Simulation summary

Calculations on monoclinic MnFeSiN₃ (space group P2₁, No. 4) with r²SCAN yield a current spin polarization along the optimal direction of 0.0 %, a max. AM spin splitting of 0.00 eV, a mean altermagnetic band splitting of 0.000 eV and an altermagnetic (AM) stabilisation energy ΔE = min(E_non-AM) − min(E_AM) of -27.6 meV per magnetic atom.
With r²SCAN+U, we obtain for orthorhombic FeMoO(PO₄) (space group Imma, No. 74) a current spin polarization along the optimal direction of 0.0 %, a max. AM spin splitting of 0.00 eV, a mean altermagnetic band splitting of 0.000 eV and an altermagnetic (AM) stabilisation energy ΔE = min(E_non-AM) − min(E_AM) of -1.2 meV per magnetic atom.
Calculations on tetragonal Sr₂FeRuO₆ (space group P4/mbm, No. 127) with r²SCAN yield a current spin polarization along the optimal direction of 0.0 %, a max. AM spin splitting of 0.00 eV, a mean altermagnetic band splitting of 0.000 eV and an altermagnetic (AM) stabilisation energy ΔE = min(E_non-AM) − min(E_AM) of -13.3 meV per magnetic atom.
With r²SCAN, we obtain for Ba2Mn2As2O (space group C2/m) a current spin polarization along the optimal direction of 0.0 %, a max. AM spin splitting of 0.00 eV and a mean altermagnetic band splitting of 0.000 eV.
Calculations on monoclinic RuCl₂F₂ (space group P2₁/c, No. 14) with r²SCAN+rVV10 yield a current spin polarization along the optimal direction of 0.0 %, a max. AM spin splitting of 0.00 eV, a mean altermagnetic band splitting of 0.000 eV and an altermagnetic (AM) stabilisation energy ΔE = min(E_non-AM) − min(E_AM) of -7.2 meV per magnetic atom.
With r²SCAN+rVV10, we obtain for orthorhombic RbRu₂O₅(OH) (space group Imm2, No. 44) a current spin polarization along the optimal direction of 0.0 %, a max. AM spin splitting of 0.17 eV, a mean altermagnetic band splitting of 0.019 eV and an altermagnetic (AM) stabilisation energy ΔE = min(E_non-AM) − min(E_AM) of 59.4 meV per magnetic atom.
Calculations on MnCrF4 (space group I41md) with r²SCAN+U yield a current spin polarization along the optimal direction of 0.0 %, a max. AM spin splitting of 0.00 eV, a mean altermagnetic band splitting of 0.000 eV and an altermagnetic (AM) stabilisation energy ΔE = min(E_non-AM) − min(E_AM) of -5.4 meV per magnetic atom.
With r²SCAN, we obtain for cubic KMnH₃ (space group Pm3̄m, No. 221) a current spin polarization along the optimal direction of 0.0 %, a max. AM spin splitting of 0.00 eV and a mean altermagnetic band splitting of 0.000 eV.